Simulation summary

[optB86b-vdW on r2SCAN geometries] niobium (Im-3m), Zn_Nb (remark: not checked against measurements): dissolution energy of Zn, referenced to bulk Zn = 0.02 eV
[PBE0-D3(BJ) on r2SCAN+rVV10 geometries] borosilicate glass with a 4:15 molar ratio of boron to silicon (model composition Si30B8O72), one triplet O2 molecule, at one cell's lowest site, centred 3.38 Å from the nearest atom of the undisturbed glass, closest contact O to O 3.15 Å (remark: not checked against measurements; the glass is a bond-switching model; the search can miss sites where the gas takes an electron or reacts): solution energy (relative to the free gas, negative if bound) = -0.24 eV
[r2SCAN+rVV10 on r2SCAN geometries] Ni_i in amorphous HfSiO4, charge -1, Fermi level at mid-gap, mean over cells' lowest sites (remark: not checked against measurements; a learned potential made the glass): dissolution energy relative to bulk Ni = 3.52 eV, solution energy with a gas-phase Ni atom as reference = -1.33 eV
[DFT-r2SCAN] molybdenum monocarbide (P-6m2), Zr_Mo (remark: not checked against measurements): Zr impurity formation energy, referenced to bulk Zr and bulk Mo = 0.76 eV
[r2SCAN+rVV10 on rescaled r2SCAN geometries] AlSc (Pm-3m), S_i, most stable site, S next to 2 Al and 4 Sc, S taken from S2 gas (remark: not checked against measurements): heat of solution without zero-point correction = -1.22 eV, impurity solution energy after r2SCAN zero-point correction = -1.18 eV
[PBEsol on r2SCAN geometries] tantalum diboride (P6/mmm), Be_B (remark: not checked against measurements): Be impurity formation energy, referenced to bulk Be and bulk B = -0.17 eV
[DD-PBE0 on r2SCAN geometries] Sn_i in amorphous Si2N2O, charge 0, mean over cells' lowest sites (remark: not checked against measurements; a learned potential made the glass; the guest binds to a flaw of the glass in some cells): solution energy with a gas-phase Sn atom as reference = -1.39 eV
[DFT-r2SCAN] titanium monosilicide (Pnma), Au_Si (remark: not checked against measurements): Au impurity formation energy, referenced to bulk Au and bulk Si = 1.53 eV
[PBEsol on r2SCAN geometries] niobium nitride (P-6m2), Cd_i (remark: not checked against measurements; a structure wasn't relaxed in its final electronic state; a lower, disordered structure isn't counted; it pushes an atom of Nb off its site): dissolution energy of Cd, referenced to bulk Cd = 13.83 eV
[PBEsol on r2SCAN geometries] Fe_i in amorphous Al2O3, charge +2, Fermi level at mid-gap, mean over cells' lowest sites (remark: not checked against measurements; a learned potential made the glass; the glass settled further in some cells): dissolution energy relative to bulk Fe = 1.74 eV, solution energy with a gas-phase Fe atom as reference = -3.92 eV
[optB86b-vdW on r2SCAN geometries] Ru2Al3 (I4/mmm), Ga on Al's site, the lowest of the inequivalent sites (remark: not checked against measurements): Ga impurity formation energy, referenced to bulk Ga and bulk Al = 0.58 eV
[RPBE on r2SCAN geometries] AlMo3 (Pm-3n), Ni_Mo (remark: not checked against measurements): Ni impurity formation energy, referenced to bulk Ni and bulk Mo = 1.04 eV
[RPBE on rescaled r2SCAN geometries] Ta5N6 (P63/mcm), H trapped at a vacancy of Ta, the lowest of the inequivalent Ta sites, H next to 1 N, including the vacancy's formation, H taken from H2 gas, removed Ta referred to the pure element (remark: not checked against measurements; the real crystal is probably full of vacancies, unlike this ideal one; a site further from the vacancy may bind it more): heat of solution without zero-point correction = 0.38 eV, impurity solution energy after r2SCAN zero-point correction = 0.54 eV
[DFT-r2SCAN] tungsten carbide (P-6m2), Sn_W (remark: not checked against measurements): Sn impurity formation energy, referenced to bulk Sn and bulk W = 5.91 eV
[DFT-r2SCAN] AlTi2C (P6_3/mmc), F trapped at a vacancy of Al, F next to 3 Ti, including the vacancy's formation, F taken from F2 gas, removed Al referred to the pure element (remark: not checked against measurements): heat of solution without zero-point correction = -1.95 eV, zero-point-corrected energy of solution ΔE_sol = -1.92 eV
[DFT-r2SCAN] Ag_i in amorphous La2O3, charge +1, Fermi level at mid-gap, mean over cells' lowest sites (remark: not checked against measurements; a learned potential made the glass; the glass settled further in some cells): dissolution energy relative to bulk Ag = 0.97 eV, solution energy with a gas-phase Ag atom as reference = -1.90 eV
[RPBE] Co (P63/mmc), S trapped at a vacancy, ferromagnetic, S next to 12 Co, including the vacancy's formation, S taken from H2S with release of H2 (remark: not checked against measurements): heat of solution without zero-point correction = 1.11 eV, zero-point-corrected energy of solution ΔE_sol = 1.00 eV
[RPBE on r2SCAN geometries] Pd2Si (P-62m), interstitial Be (remark: not checked against measurements): dissolution energy of Be, referenced to bulk Be = -0.16 eV
[RPBE on r2SCAN geometries] iridium oxide (P4_2/mnm), Mn_O, rich limits set by the pure elements or spontaneous vacancies, ignoring other compounds (remark: not checked against measurements): defect formation energy of dissolved Mn, Ir-rich chemical potentials, bulk Mn reference = 2.62 eV, defect formation energy of dissolved Mn, O-rich chemical potentials, bulk Mn reference = 3.53 eV
[DFT-r2SCAN] tungsten (Pm-3n), Ni_i (remark: not checked against measurements): dissolution energy of Ni, referenced to bulk Ni = 4.86 eV
[RPBE on r2SCAN geometries] tantalum disilicide (P6_222), Ga_Ta (remark: not checked against measurements): Ga impurity formation energy, referenced to bulk Ga and bulk Ta = 4.06 eV
[DFT-r2SCAN] Co_i in amorphous GeS2, charge 0, mean over cells' lowest sites (remark: not checked against measurements; a learned potential made the glass; the guest binds to a flaw of the glass in some cells): dissolution energy relative to bulk Co = -0.51 eV, solution energy with a gas-phase Co atom as reference = -5.14 eV
[r2SCAN+rVV10] As2Se3 in the amorphous state, one NH3 molecule, at one cell's lowest site, centred 2.97 Å from the nearest atom of the undisturbed glass, closest contact N to As 2.64 Å (remark: not checked against measurements; a learned potential made the glass): solution energy (relative to the free gas, negative if bound) = -0.54 eV, ZPE correction to E_sol = 0.08 eV
[DD-PBE0 on r2SCAN geometries] an extra Au atom in organosilicate glass (SiCOH) with CH2 as a quarter of its bridges, charge +1, Fermi level at mid-gap, mean over cells' lowest sites (remark: not checked against measurements; the glass is a bond-switching model; this method may prefer other sites): solution energy with a gas-phase Au atom as reference = 0.24 eV
[PBEsol on rescaled r2SCAN geometries] tungsten mononitride (Pm-3m), S_i, most stable site, S takes a site of N and pushes that atom out, S next to 4 W and 8 N, host N displaced off the lattice sites, S taken from S2 gas (remark: not checked against measurements; the lowest interstitial has a host atom off its site, which may take a high barrier to reach; in the undisturbed crystal it would dissolve less, bind to vacancies more strongly and perhaps move faster): heat of solution without zero-point correction = 2.02 eV, impurity solution energy after r2SCAN zero-point correction = 2.08 eV
[PBEsol on r2SCAN geometries] vanadium nitride (P-6m2), Sn_i (remark: not checked against measurements; it pushes an atom of V off its site): dissolution energy of Sn, referenced to bulk Sn = 15.81 eV
[RPBE on r2SCAN geometries] Ta2C (P-3m1), interstitial Li (remark: not checked against measurements): dissolution energy of Li, referenced to bulk Li = 3.57 eV
[r2SCAN+rVV10 on rescaled r2SCAN geometries] tantalum nitride (P-62m), B trapped at a vacancy of Ta, the lowest of the inequivalent Ta sites, B next to 2 N, including the vacancy's formation, B taken from α-rhombohedral B, removed Ta referred to the pure element (remark: not checked against measurements): heat of solution without zero-point correction = 4.32 eV
[HSE06 on r2SCAN geometries] single Be atom inserted into an organosilicate glass network (SiCOH) with a 2:3 ratio of methyl groups to Si atoms, charge +2, Fermi level at mid-gap, mean over cells' lowest sites (remark: not checked against measurements; the glass is a bond-switching model): solution energy with a gas-phase Be atom as reference = -2.44 eV
[DD-PBE0 on r2SCAN geometries] interstitial Ag atom in amorphous hydrogenated silicon carbonitride, a-SiCN:H, containing 21 at.% H, charge -1, Fermi level at mid-gap, mean over cells' lowest sites (remark: not checked against measurements; the glass is a bond-switching model; the guest binds to a flaw of the glass in some cells; the glass settled further in some cells): solution energy with a gas-phase Ag atom as reference = -0.83 eV
[RPBE on r2SCAN geometries] HfB2 (P6/mmm), Al on B's site (remark: not checked against measurements; may not be converged with the cell's size): Al impurity formation energy, referenced to bulk Al and bulk B = 3.75 eV
[PBEsol on r2SCAN geometries] molybdenum disilicide (I4/mmm), Mn_Si (remark: not checked against measurements; may not be converged with the cell's size): Mn impurity formation energy, referenced to bulk Mn and bulk Si = 2.08 eV